Calculated properties

- Cd5SSeTe3 (space group R3m, rhombohedral): hybrid DFT (HSE06) calculated minimum direct band gap 0.995 eV
- C<sub>4</sub>H<sub>5</sub>BrN<sub>2</sub>O (space group P-1, no. 2): r2SCAN+rVV10 calculated minimum direct band gap 4.222 eV
- In<sub>2</sub>Te<sub>3</sub> (space group Imm2, no. 44): HSE06+D3(BJ) calculated minimum direct band gap 0.981 eV [experiment: In2Te3 (F-43m): smallest direct gap = 1.14 eV (298 K)]
- KTlI2 (space group R-3m), at 4 GPa: DD-RSH-CAM calculated minimum direct band gap 4.138 eV
- WSrBa<sub>2</sub>O<sub>6</sub> (space group C2/m, no. 12), +2.25% biaxial (010) strain at constant perpendicular cell length: r2SCAN0 calculated minimum direct band gap 5.407 eV
- CaSbAsO<sub>6</sub> (space group P312, no. 149): DD-RSH-CAM calculated minimum direct band gap 7.040 eV
- C<sub>4</sub>H<sub>12</sub>Pb (space group Pnma, no. 62): HSE06+D3(BJ) calculated minimum direct band gap 5.368 eV
- C<sub>8</sub>H<sub>6</sub>Se<sub>2</sub> (space group P2<sub>1</sub>/c, no. 14), with the lattice vectors of C<sub>8</sub>H<sub>6</sub>S<sub>2</sub>: HSE06+D3(BJ) calculated minimum direct band gap 3.204 eV